Calculated properties

At the DFT-r2SCAN level, FePd4Au3 (P4/mmm) shows an average interband dielectric loss factor ε″ over the 800–2500 nm band of 38.
According to DFT-r2SCAN, ScFe₆Ge₆ (P6/mmm) has an average interband dielectric loss factor ε″ over the 800–2500 nm band of 37.